Compound	Symmetry	Method	Result
chalcopyrite magnesium silicon phosphide	I-42d	Boltzmann equation in r2SCAN	ratio of coherence conductivity κ_c to total lattice thermal conductivity κ_L at 300 K (BTE with the r2SCAN functional) 0.85 %; κ_ph anisotropy ratio (max/min, 300 K, r2SCAN-BTE) 1.02; lattice contribution to the thermal conductivity along the least conducting axis at 300 K, calculated by solving the BTE with the r²SCAN functional 26.11 W/(m·K); mean fractional phonon linewidth at T = 300 K from r²SCAN Boltzmann transport calculations 0.58 %; isotropic average of the lattice thermal conductivity tensor at 300 K (Boltzmann transport, r2SCAN meta-GGA) 26.50 W/(m·K)
SrY2Cu2O6	I4/mmm	r2SCAN+U	largest atomic magnetic moment 0.59 Bohr magnetons; saturation magnetic polarisation J_s 0.00 T; energy advantage of parallel spin alignment over the best alternative arrangement -184 meV per magnetic atom
indium oxyhydroxide	Pmn2_1	phonons at Γ and the response to a field (r2SCAN)	low-frequency dielectric constant used as input to AMSET 10.3; effective PO phonon energy ħω_PO 66 meV
Ta2Ru3Pd3	Pmmm	GGA-PBEsol	bulk modulus K 274 GPa